DFT (r2SCAN) predicts that a dilute Au solute in Nb5N6 in P63/mcm has an enthalpy of solution of Au of 4.00 eV, an enthalpy of solution of Au at saturation of 4.00 eV and a relaxation volume of the Au solute of 8.9 Å3.